We ran DFT (r2SCAN) on Na2Np2O7 (P21/c) and found that its hole effective mass along [001] is 14 mₑ.
When NaZn5 (P6/mmm) is calculated with DFT (r2SCAN), the σ_abs/V for a small spherical nanoparticle in water at λ = 400–700 nm is 15 μm²/μm³ and the σ_abs/V for a small spherical nanoparticle in water at λ = 700–1350 nm is 2.2 μm²/μm³.
When CaAu7In2Si2 (C2/m) is calculated with DFT (r2SCAN), the 3p orbital population per Si atom (occupied states) is 3.2 and the occupied Si 3p band centre relative to E_F is -4.53 eV.
We ran r²SCAN+rVV10 on AgMgBr4 (P-1) and found that its hole effective mass at 10 degrees from the crystallographic c direction is 2.3 mₑ, its effective mass of holes in a direction inclined at 8° to [1−10] is 4.6 mₑ and its hole effective mass at 31° from the a* axis is 9.8 mₑ.
We ran r²SCAN+rVV10 on RbKMoS4 (P21/m) and found that its electron effective mass m* is 2.00 mₑ.
When LaIr4Zn8 (I4/mmm) is calculated with DFT (r2SCAN), the Re ε_r at 633 nm wavelength is -4.5 and the imaginary permittivity ε″ at 633 nm is 8.9.
We ran DFT (r2SCAN) on Zr2Pt2Au (P4/mbm) and found that its bulk modulus B_0 is 171 GPa.
We ran r²SCAN+rVV10 on RaPuCl6 (R-3) and found that its nearest-neighbour Pu–Cl distance is 2.60 Å and its nearest-neighbour Ra–Cl distance is 3.18 Å.
When C13H14Cl2N2Pb (P21/m) is calculated with r²SCAN+rVV10, the stiffness coefficient c11 is 22.0 GPa, the stiffness coefficient c12 is 8.4 GPa, the stiffness coefficient c13 is 9.1 GPa, the stiffness coefficient c22 is 46.6 GPa, the stiffness coefficient c23 is 7.3 GPa and the stiffness coefficient c33 is 25.3 GPa.
When MnRh6Ga5 (Cmmm) is calculated with DFT (r2SCAN), the total magnetic moment per atom is 0.39 μB/atom.
When Ba2Ag3GaAl4 (P-4m2) is calculated with DFT (r2SCAN) (remark: metallic, and in good metals electrons carry most of the heat), the bulk-to-shear modulus ratio is 2.29, the compressional wave velocity is 4.01 km/s, the shear wave velocity is 2.11 km/s, the mean sound speed is 2.36 km/s, the θ_D is 245 K and the κ_min is 0.56 W/m·K.
When C6H12ClNO3 (P21) is calculated with hybrid DFT (HSE06), the computed lowest direct bandgap is 6.28 eV and the computed band-gap energy (incl. SOC) is 6.20 eV.
We ran DFT (r2SCAN) on K3NaZn2Ge2 (Pm) and found that its 4p orbital population per Ge atom (occupied states) is 4.1 and its occupied Ge 4p band center relative to the valence band maximum is -1.39 eV.
When TiV2C2 (R-3m) is calculated with DFT (r2SCAN), the R at λ = 450 nm is 55 %, the R at λ = 550 nm is 52 %, the R at λ = 633 nm is 54 % and the R at λ = 650 nm is 55 %.
When Mn3OF5 (C2/m) is calculated with r²SCAN+U shifted to the HSE06 gap, the computed absorption onset energy minus bandgap is 0.30 eV, the direct absorption edge (α = 10 μm⁻¹) is 1.83 eV and the ideal solar cell efficiency η (thickness L = 0.5 μm, direct absorption) is 21.5 %.
When Sr2NiRuZn6 (R-3m) is calculated with DFT (r2SCAN), the nearest-neighbour Ni–Zn distance is 2.32 Å, the nearest-neighbour Ru–Zn distance is 2.45 Å and the nearest-neighbour Sr–Zn distance is 3.33 Å.